Computed values

- cubic yttria (space group Ia-3), vacancy-nitrogen pair (V_Y–N_O), charge +2, C1 symmetry, local vibrational mode: the 2nd highest of 3, an asymmetric O-N-O stretch: r²SCAN (remark: its lab check passed, but had no case like this) harmonic frequency 1226 cm⁻¹, harmonic frequency ω with nitrogen-15 substituted for the defect's nitrogen-14 atom 1200 cm⁻¹, harmonic vibrational frequency with ¹⁸O substituted for ¹⁶O at an O site 1.27 Å from the defect N atom 1207 cm⁻¹
- MoSi2 (space group I4/mmm), Pd on Si's site, rich limits set by the pure elements or spontaneous vacancies, ignoring other compounds: r²SCAN (remark: not checked against measurements; may not be converged with the cell's size) dissolution energy of Pd from bulk Pd (Mo-rich) 1.60 eV, dissolution energy of Pd from bulk Pd (Si-rich) 2.31 eV
- Te diffusion along the Σ5(310)[001] STGB in fcc Rh: GGA-PBEsol (remark: the same calculation in r2SCAN missed its lab check) activation enthalpy of diffusion in the [1-30] direction, including any defect formation enthalpy 1.93 eV
- low-cristobalite SiO2(101) with surface fluorine at an areal density of 4.9 nm⁻², Cl atom (bonded to Ta; Cl-Ta 2.23 Å) of intact adsorbed TaCl5, coverage 0.61 per nm²: r²SCAN ΔSCF on r²SCAN+rVV10 geometries (remark: not checked against measurements) Cl 2p3/2 binding energy shift with respect to the mean Cl bonded to Ta in the free TaCl5 molecule (5 atoms) 0.13 eV, initial-state contribution to the Cl 2p3/2 XPS shift relative to Cl bonded to Ta in the isolated TaCl5 molecule, averaged over 5 such atoms 0.67 eV, final-state component of the Cl 2p3/2 core-level shift (CLS) vs. Cl bonded to Ta in gas-phase TaCl5, mean of 5 such atoms -0.54 eV